DFT results

* zinc-blende GaAs (F-43m), Cd on Ga's site, in its lowest form at each charge: r²SCAN diagonal component of the isotropic elastic dipole tensor, P$_{11}$ = P$_{22}$ = P$_{33}$ (charge state -1, E$_{F}$ at VBM, positive for lattice expansion) 4.3 eV
* amorphous In-Zn oxide (In:Zn = 1:2), O atom (bonded to 3 In and 1 Zn at 1.94 to 2.28 Å), defect-free, quenched sample 5: LAK on r²SCAN geometries (remark: such values missed their lab check; a learned potential made the glass) ¹⁷O C_Q -2.83 MHz
* O-site vacancy in amorphous quaternary In–Ga–Mg–O, In:Ga:Mg = 1:1:1, mean over sites, Fermi level at the conduction band minimum, against ½O2: HSE06 (remark: a learned potential made the glass; not checked against measurements; at some sites another trap is over 1 eV lower) ΔE$_{f}$ (charge 0) 3.67 eV
* HfZrO4 (Pc), Ga on Hf's site next to Ti on Hf's site, polar orthorhombic phase, Hf and Zr in alternate (001) planes, charge 0, spin 1/2, about C1 symmetry, nucleus: O with 1 Ti at 1.85 Å and 1 Zr at 2.18 Å, with the most spin: HSE06 (remark: a lower, rearranged state exists) p contribution to the site's PAW-sphere spin magnetisation 0.440 electrons
* gas-phase reaction Bi(iPr)3 → BiH(iPr)2 + propene: ωB97M-V magnitude of the imaginary frequency at the transition state 1047 cm^-1, d(C-H) of the breaking bond in the transition state 1.364 Å, d(Bi-C) of the breaking bond in the transition state 2.932 Å, forming Bi-H bond length in the transition state 2.043 Å
* bare RuO2(110), ordered monolayer of the phosphonic acid C6H7O3P (R-PO(OH)2 → RPO3H* + H*, R = phenyl, H* on a surface anion): rev-vdW-DF2 (remark: not checked against measurements; r2SCAN+rVV10's magnetism here may be an artefact; a small difference, which magnifies errors; at one density or more, not every molecule is bonded to the surface; at one density or more, protons moved, so the layer isn't quite the equation's product; at one density or more, without spin, though the layer may be magnetic) reaction energy per additional molecule as coverage goes from 3.40 to 5.10 nm⁻² (negative if favourable) -0.9 eV
* AlBr$_{2}$I* → AlBrI* + Br* on the Al-terminated D0₂₃ ZrAl$_{3}$(110) surface: harmonic transition-state theory on rev-vdW-DF2 (remark: this method missed its lab check on barriers) log10(k$_{f}$/s⁻¹) at 200 °C 12.2, log10(k$_{f}$/s⁻¹) at 300 °C 12.3, log10(k$_{f}$/s⁻¹) at 400 °C 12.3, log10 of the reverse rate constant in s⁻¹ at 300 °C, per site at unit coverages 10.9, reactive sticking coefficient at 300 °C (log10) 0.0
* gaseous P(SMe)3, name: tris(methanethiolato)phosphine: ωB97M-V without VV10//ωB97X-D3(BJ) (remark: not checked against measurements) rotationally averaged electronic polarisability in the static limit 19.6 Å^3
* perovskite CaTiO$_{3}$ where K substitutes for 4 Ca and Nb substitutes for 4 Ti, per 8 formula units, one quasi-random cell, stress-free, space group P1, pseudocubic axes a ≤ b ≤ c: PBEsol on r²SCAN+rVV10 geometries (remark: not checked against measurements) mean Z*$_{aa}$(Ca) 2.51 e, average Born effective charge of Ca along the b axis 2.51 e, mean Ca Born charge Z* parallel to the c axis 2.49 e, mean Z*$_{aa}$(K) 1.15 e, average Born effective charge of K along the b axis 1.15 e, mean K Born charge Z* parallel to the c axis 1.20 e
* Si (Fd-3m), Ru on Si's site at the 90° Shockley partial, Burgers vector 1/6⟨112⟩, line along ⟨110⟩, glide plane (111), core structure: glide set, with the double-period reconstruction, one defect per 15.4 Å of line: r²SCAN (remark: not checked against measurements) core-site defect level (0/-1) above bulk E$_{v}$ 0.35 eV
* indium zinc oxide (amorphous, 2 In per 1 Zn), In atom (bonded to 5 O; 3.43 Å from the defect) at an O vacancy holding one H (charge -1; as H on metal; the missing O was bonded to 2 In and 1 Zn; nearest metals In at 1.4 Å, In at 2.0 Å, Zn at 3.1 Å, Zn at 3.2 Å and In at 3.7 Å): HSE06 on r²SCAN geometries (remark: such values missed their lab check, which had only other elements; a learned potential made the glass; metals trap two of the electrons, and in HSE06 such forms are almost never as stable as charge +1; includes a lasting rearrangement of the glass; the sign means little, as η is near 1) C_Q (e²qQ/h) of ¹¹⁵In -221 MHz
* F-terminated Ge(001)-(2×1), reaction H2(g) + F* → H* + HF(g) (exchange with a surface group; the two bonds swap partners) at a surface Ge atom, 2.56 nm² cell: HSE06-D3(BJ)//r²SCAN+rVV10 (remark: not checked against measurements) E$_{ads}$ before reaction (negative = bound) -0.10 eV, E$_{rxn}$ (separated products vs. separated reactants) -0.04 eV, reaction energy from separated reactants to adsorbed products, before desorption -0.50 eV, energy needed to release the adsorbed product into the gas phase 0.46 eV
* 2H-WSe$_{2}$ (P63/mmc) doped on the Se site to Cl/(Cl + Se) = 6.25% (2.0×10²¹ cm⁻³), bulk layered crystal, periodic array of neutral dopants, at the undoped r2SCAN+rVV10 lattice, no spin-orbit coupling: r²SCAN on r²SCAN+rVV10 geometries (remark: the same calculation in HSE06 missed its lab check) electron effective mass from the plasma frequency (undoped host, rigid bands, same n) 0.635 m_0, unscreened plasmon energy of the undoped host at matched electron density in the rigid-band approximation (RBA) 2.09 eV
* tellurium-doped InSb (F-43m) with a dopant concentration of 4.5×10²⁰ atoms/cm³ (3.12% of the antimony replaced), periodic array of neutral dopants, at the undoped r2SCAN+rVV10 lattice: r²SCAN (remark: not checked against measurements) SOC-induced change in E$_{F}$ − E$_{CBM}$ (undoped host, rigid-band approximation, same electron concentration) -0.122 eV
* β-silicon nitride, defect pair of C substituting for Si and a N monovacancy, on the N site with 3 Si neighbours at a mean 1.74 Å, net spin 1 μB at charge -2 and 0 μB at charge -3, in a metastable form at charge -3: DD-r²SCAN (remark: the same atoms are lower as another defect; such values missed their lab check) vertical absorption energy for exciting an electron from the defect at charge -3 to the conduction band 1.42 eV, vertical luminescence energy for valence-band hole capture, initial defect charge -3 5.53 eV
* gas-phase dissociative ionization e⁻ + S(NEtMe)2 → S(NEtMe) + NEtMe⁺ (rearranged) + 2 e⁻: PBE0-D3(BJ)//ωB97X-D3(BJ) (remark: not checked against measurements) minimum energy thermochemically required for the reaction at 0 K 7.19 eV
* gas-phase oxidative addition Ir(C2H4)Cp + N2H4 → Ir(C2H4)(NH2)2Cp: ωB97X-D3(BJ) Hirshfeld charge of Ir in the first reactant 0.16 e, N–N distance of the second reactant's reacting bond 1.42 Å, N-N Mayer bond order (reacting bond, second reactant) 1.08, Hirshfeld charge of the reacting N atom in the second reactant -0.23 e
* wurtzite beryllium oxide (P6$_{3}$mc), Re substituting for Be: DD-RSH-CAM (remark: spin-orbit coupling matters here, and is left out; less sure for a partly filled d or f shell; the carriers may be the host's own; a charge may not be stable; the host's gap may be too wide) (4+/3+) thermodynamic transition level above the valence band edge 1.19 eV, (4+/3+) thermodynamic transition level below the conduction band edge 10.47 eV
* a-Al$_{2}$O$_{3}$-coated MoS$_{2}$ monolayer, S vacancy (charge 0; 1.6 Å into the monolayer MoS2 from the interface; nearest its centre are Mo at 2.4 Å, Mo at 2.4 Å and Mo at 2.4 Å) in a stack: PBEsol on HSE06+D3(BJ) geometries (remark: atoms' shifts narrowly missed their lab check; one small model of the interface) defect-induced initial-state Mo 3d binding-energy shift averaged over 3 atoms 2.4 Å from the defect center -0.02 eV, initial-state S 2p BE shift due to the defect for the atom with the lower of 2 distinct values 3.1 Å from its center -0.10 eV, defect-induced initial-state S 2p binding-energy shift averaged over 6 atoms 3.1 Å from the defect center (higher-valued of 2 site types at that distance) 0.02 eV, defect-induced Mo 3d core-level binding-energy shift without final-state effects, for an individual atom 3.9 Å from the defect centre 0.04 eV, defect-induced initial-state Mo 3d binding-energy shift averaged over 2 atoms 4.0 Å from the defect center 0.04 eV, defect-induced initial-state S 2p binding-energy shift averaged over 4 atoms 4.4 Å from the defect center 0.09 eV
* monoclinic hafnium oxide, defect pair of Lu substituting for Hf and Sn substituting for Hf, charge +1, spin 1, about C1 symmetry, nucleus: Hf with 7 O at 2.01 to 2.34 Å, 3.77 Å from the atom with the most spin: HSE06 (remark: the isotropic part lacks core polarization) principal component of A(¹⁷⁷Hf) with the smallest absolute value -11.9 MHz, ¹⁷⁷Hf principal hyperfine coupling constant (middle by magnitude) -13.3 MHz, ¹⁷⁷Hf A-tensor eigenvalue of largest magnitude -13.9 MHz
* oxidation of the In–P bond in the InP cluster model InCl$_{2}$(H$_{2}$O)-PH$_{2}$ by Br$_{2}$ in aqueous solution, 3 further explicit waters, etchant at 1 mol/L, an alternative to the lowest path found, multistep oxidation: PBE0-D3(BJ)/SMD//B3LYP-D4 (remark: this method missed its lab check; rough, as a constrained structure stands in for a saddle; the metal has fewer neighbors than in many solids, so may react far more easily than its film; the metal may hold too few waters; ωB97M-V's barriers on metals are below measured ones) Δ‡G at 25 °C (greatest increase from the reactants or any preceding local minimum) 21.6 kJ/mol
* Ta4N3 (I4/mmm), H migration by the interstitial mechanism, no tunneling, in the slowest direction, along [001]: PBEsol + harmonic transition-state theory on rescaled r²SCAN geometries and vibrations (remark: not checked against measurements) common logarithm of the diffusion constant in m² s⁻¹ at 100 °C -54.2, common logarithm of the diffusion constant in m² s⁻¹ at 400 °C -32.5, common logarithm of the diffusion constant in m² s⁻¹ at 800 °C -22.5, apparent activation energy of the diffusion coefficient at 400 °C 3.60 eV, log10 of the diffusion pre-exponential factor D$_{0}$ (m²/s) at 400 °C -5.5
* orthorhombic Pca2_1 ZrO$_{2}$ with La and Sc on 6.25% and 6.25% of the cation sites and compensating V_O on 3.12% of the O sites, stress-free, one quasi-random Zr28La2Sc2O62 cell, single domain, axis 1 the long one and 3 along the polarization as counted from fluorite: HSE06 (remark: not checked against measurements; a more distorted form of the stress-free polar phase is lower) piezoelectric modulus d$_{33}$ -1.5 pm/V, piezoelectric modulus d$_{31}$ -2.8 pm/V, piezoelectric modulus d$_{32}$ -3.0 pm/V, piezoelectric modulus d$_{15}$ -2.9 pm/V, piezoelectric modulus d$_{24}$ 7.1 pm/V, effective piezoelectric coefficient d33,f of a clamped film along c -3.26 pm/V
* bare β-Ga2O3(010), surface Ga atom (bonded to 3 O, and to C of the adsorbate; 0.2 Å below the adsorbate-free surface's top heavy atom) beside reacted hexafluorobutadiene (split into F (on Ga) and C4F5 (on Ga and O)), coverage 0.73 per nm²: HSE06 ΔSCF on r²SCAN+rVV10 geometries (remark: its lab check passed, but had no case like this; the surface is metastable, as it has a lower form; other products may be lower) Ga 2p3/2 core-level shift with respect to the substrate line -0.36 eV
* wurtzite gallium nitride (P6$_{3}$mc), defect pair of Ge substituting for Ga and Li substituting for Ga, charge 0, spin 1/2, about Cs symmetry, nucleus: Ga with 4 N at 1.93 to 1.95 Å, 1.94 Å from the atom with the most spin: DD-PBE0 on HSE06 geometries (remark: the isotropic part lacks core polarization) A$_{iso}$(⁶⁹Ga) -91.9 MHz, Ga-69 dipolar hyperfine constant A$_{dip}$ (A∥ = A$_{iso}$ + 2A_dip) -0.95 MHz
* Hf on Zr's site in amorphous Zr41Si11N48, mean over sites: r²SCAN (remark: a learned potential made the glass) QTAIM charge of Hf 2.20 e, V$_{Bader}$(Hf) 12.0 Å^3, local magnetic moment of Hf 0 μ_B, nearest-neighbour distance from Hf 2.05 Å
* non-crystalline In–Ga–Zn oxide with [In]:[Ga]:[Zn] = 1:3:6, O atom (bonded to 4 Zn; 3.35 Å from the defect) at interstitial H (charge +1; as a hydroxyl; nearest metals Ga at 2.4 Å, Ga at 2.5 Å, Zn at 2.6 Å, Zn at 2.7 Å and Ga at 2.9 Å): r²SCAN (remark: not checked against measurements; a learned potential made the glass; without the cell's charged background, about 0.2 eV higher per unit of positive charge; with the core hole its sign may differ) initial-state O 1s core-level shift (CLS) from the mean O binding energy in the defect-free film -0.19 eV, O 1s binding energy shift without final-state effects, relative to the same atom in the absence of the defect 0.02 eV
* hydroxylated hexagonal La2O3(0001), with 10.0 OH per nm², reaction O-H* + ZnEt2 → O-ZnEt* + C2H6 (first ligand exchange), 1.20 nm² cell: HSE06-D3(BJ)//r²SCAN+rVV10 (remark: r2SCAN+rVV10 missed its lab check on barriers) barrier height referenced to the adsorbed state 0.92 eV, apparent barrier referenced to separated reactants -0.44 eV, reverse activation energy from the adsorbed products 1.72 eV, overall energy barrier including desorption (largest rise from any state to a later one) 0.92 eV
* the gas-phase protolysis Ga(CH3)3 + CH3CH(CH3)OH → Ga(CH3CH(CH3)O)(CH3)2 + CH4: ωB97M-V//ωB97X-D3(BJ) 298 K reaction enthalpy -89.5 kJ/mol, reaction Gibbs free energy (T = 100 °C, p = 1 bar) -76.9 kJ/mol, reaction Gibbs free energy (T = 200 °C, p = 1 bar) -73.0 kJ/mol, reaction Gibbs free energy (T = 300 °C, p = 1 bar) -68.9 kJ/mol, reaction Gibbs free energy (T = 400 °C, p = 1 bar) -64.7 kJ/mol
* non-crystalline In–Ga–Zn oxide with [In]:[Ga]:[Zn] = 5:1:6, In atom (bonded to 5 O; 2.49 Å from the defect) at an O vacancy holding one H (charge +1; as H on metal; the missing O was bonded to 2 In and 1 Ga; nearest metals Ga at 1.8 Å, In at 2.5 Å, In at 2.5 Å, Zn at 3.2 Å and In at 3.6 Å): HSE06 on r²SCAN geometries (remark: such values missed their lab check, which had only other elements; a learned potential made the glass) C_Q (e²qQ/h) of ¹¹⁵In -291 MHz
* aqueous-phase [Ni(C$_{2}$H$_{3}$O$_{2}$)$_{3}$(H$_{2}$O)$_{3}$]−, octahedral, triplet, ligand bound by 3 carboxyl O; ligand, in any protonation state: acetate: B3LYP-D4/C-PCM with 12 explicit outer waters average Ni–O(carboxyl) bond length 2.089 Å, d$_{avg}$(Ni–OH₂) 2.102 Å, number of hydrogen bonds accepted from the solute by outer-shell water molecules 3, number of hydrogen bonds accepted from outer-sphere water molecules 9
* a single Sn adatom on bare InAs(110): HSE06+D3(BJ)//r²SCAN+rVV10 (remark: the same calculation in r2SCAN+rVV10 missed its lab check on metal adatoms; the adatom is metastable, as it's lower once it enters or rearranges the surface) atomic adsorption energy with respect to the isolated atom (negative means binding) -2.597 eV